First-principles data

Calculations on gaseous SbH2(SiH3) (name: dihydrido(silyl)antimony) with r2SCAN-D4//ωB97X-D3(BJ) (remark: not checked against measurements) yield a vertical ionization energy of 9.21 eV and an ionization energy (adiabatic) of 8.56 eV.

Calculations on gaseous Ru(O2CH)3 (name: tris(formato)ruthenium) with B2GP-PLYP-D3(BJ)//ωB97X-D3(BJ) (remark: not checked against measurements) yield a vertical ionization energy of 9.05 eV, an ionization energy (adiabatic) of 8.85 eV, a VEA of 1.96 eV, an electron affinity (adiabatic) of 2.25 eV and a vertical electron detachment energy of the anion of 2.56 eV.